Calculated properties

r2SCAN+D3(BJ) gives C6H14AgN4O12 (P-1, No. 2) a lattice constant a of 5.224 Å, a lattice constant b of 6.759 Å, a lattice constant c of 10.30 Å, a density of 2.189 g/cm³, a mean distance to the nearest neighbour of 1.119 Å and a shortest distance from Ag to its first shell of neighbours of 2.158 Å.